DFT results

Compound & System & Theory & Remark & PtSe2 VB edge position relative to E_vac below the polar layer [eV] & Conduction band discontinuity, Ec(PtSe2) − Ec(polar layer) [eV] & Conduction-band minimum (CBM) energy of PtSe2, with the vacuum level below the polar layer set to zero [eV] \\
\hline
PtSe2 monolayer supported on a polar α-In2Se3-like Ga2Se3 monolayer & 1×1 on 1×1 cells, the polar layer strained to fit, the polar layer's dipole away from PtSe2, which lies on its sixfold side & optB86b-vdW & not checked against measurements & -4.425 & 0.558 & -3.251 \\